crystal	space group	case	method	remark	result
BaYPt$_{2}$P$_{2}$	P$\bar{3}$m1	(11$\bar{2}$0) facet, slab thickness = 6.2 Å	v2-sregTM	-	density of states within about 0.2 eV of the Fermi level 0.802 states/eV per atom
Mn$_{3}$IrRhSe$_{8}$	Cm	-	r2SCAN	not the ground state	formation energy -0.57 eV per atom
Sr$_{2}$HgGe	Fm$\bar{3}$m	(110) facet, slab thickness = 13.6 Å	AM05	-	theoretical band gap 0.00 eV
Rh$_{7}$Ni$_{2}$	P$\bar{3}$1m	(10$\bar{1}$0) facet, slab thickness = 7.9 Å	r2SCAN	-	mean distance to the nearest neighbour 2.506 Å; distance between the film's outermost nuclei 6.454 Å; shortest distance between two atoms 2.415 Å